As measured, HfO2 (monoclinic, P21/c) has a band gap of 5.7 eV.
Task: estimate the HSE06 result for HfO2 (C2/m, No. 12).
Answer: calculated band gap 6.3 eV